First-principles data

DFT (r2SCAN) gives the Rb2K3Ag4TbCu4F32 (121) surface (space group P4, tetragonal) (remark: may be polar) a surface energy σ of 0.4 J/m^2.

DFT (r2SCAN) gives the sodium cobalt oxide (100) surface (space group Pna21, orthorhombic) a surface energy σ of 0.6 J/m^2.

DFT (r2SCAN) gives the Fe3Ge (111) surface (space group I4/mmm, tetragonal) a surface energy σ of 1.8 J/m^2.

DFT (r2SCAN) predicts that the D8m pentavanadium trisilicide (211) surface has a surface energy σ of 2.6 J/m^2.

DFT (r2SCAN) predicts that the (21-31) surface of VNiSi (space group P-62m) has a surface energy σ of 2.6 J/m^2.

DFT (r2SCAN) gives the (0001) surface of Ca3SiO5 (space group P63mc) (remark: may be polar) a surface energy σ of 1.4 J/m^2.

DFT (r2SCAN) predicts that the Ti2MnSb3 (10-10) surface (space group P63/mmc, hexagonal) has a surface energy σ of 1.0 J/m^2.

DFT (r2SCAN) predicts that the Ta2RuSi (110) surface (space group P42/n, tetragonal) has a surface energy σ of 2.4 J/m^2.

DFT (r2SCAN) gives the ZrNb3Mn8 (211) surface (space group P-4m2, tetragonal) a surface energy σ of 2.1 J/m^2.

DFT (r2SCAN) gives the (001) surface of BaSb2Te4 (space group Pnma) a surface energy σ of 0.2 J/m^2.

DFT (r2SCAN) gives the (111) surface of Ca4ScAsS4 (space group P4/nmm) a surface energy σ of 0.6 J/m^2.

DFT (r2SCAN) gives the (210) surface of Nb5MoBiSb (space group Pmm2) a surface energy σ of 2.0 J/m^2.

DFT (r2SCAN) gives the Re3Fe4Pd (10-11) surface (space group P-6m2, hexagonal) a surface energy σ of 2.6 J/m^2.

DFT (r2SCAN) predicts that the (011) surface of Mn6IrAl (space group Amm2) has a surface energy σ of 1.7 J/m^2.

DFT (r2SCAN) gives the (110) surface of CuZnGaS3 (space group I212121) a surface energy σ of 0.6 J/m^2.

DFT (r2SCAN) gives the Fe5Co4Sn (10-17) surface (space group R-3m, rhombohedral) a surface energy σ of 2.3 J/m^2.

r2SCAN+D4 gives the (100) surface of Nb2O3I4 (space group C2/c) a surface energy σ of 0.1 J/m^2.

DFT (r2SCAN) predicts that the lithium aluminum telluride (100) surface (space group Pna21, orthorhombic) has a surface energy σ of 0.4 J/m^2.

DFT (r2SCAN) predicts that the (21-30) surface of Be4SiN4 (space group P63mc) has a surface energy σ of 1.9 J/m^2.

DFT (r2SCAN) gives the MgZn2BeTe4 (102) surface (space group I-4, tetragonal) a surface energy σ of 0.3 J/m^2.

r2SCAN+rVV10 predicts that the TlZr3F13 (10-11) surface (space group P-3m1, trigonal) (remark: perhaps lowered by a distortion) has a surface energy σ of 0.4 J/m^2.

r2SCAN+rVV10 gives the Li6SbN (201) surface (space group Cmme, orthorhombic) a surface energy σ of 0.4 J/m^2.

DFT (r2SCAN) gives the MgVMo3N6 (2-1-13) surface (space group P-31m, trigonal) a surface energy σ of 2.1 J/m^2.

r2SCAN+rVV10 predicts that the Sc4C3 (310) surface (space group I-43d, cubic) (remark: may be polar) has a surface energy σ of 2.2 J/m^2.

DFT (r2SCAN) predicts that the KNa2Sb (111) surface (space group Fm-3m, cubic) (remark: may be polar) has a surface energy σ of 0.4 J/m^2.

DFT (r2SCAN) predicts that the Ca2VMoN4 (10-11) surface (space group P63/mmc, hexagonal) has a surface energy σ of 1.6 J/m^2.

DFT (r2SCAN) gives the SrAuP (11-24) surface (space group P63/mmc, hexagonal) a surface energy σ of 0.7 J/m^2.

DFT (r2SCAN) predicts that the (100) surface of Co4(CN2)N3 (space group P-4m2) has a surface energy σ of 1.2 J/m^2.

DFT (r2SCAN) predicts that the Fe3Sb (11-20) surface (space group P63/mmc, hexagonal) has a surface energy σ of 1.1 J/m^2.

DFT (r2SCAN) predicts that the FeRu (310) surface (space group Pm-3m, cubic) has a surface energy σ of 2.8 J/m^2.

r2SCAN+rVV10 predicts that the (100) surface of NaHgAs (space group Pnma) has a surface energy σ of 0.4 J/m^2.

DFT (r2SCAN) predicts that the NbNiSi (130) surface (space group Cmcm, orthorhombic) has a surface energy σ of 2.4 J/m^2.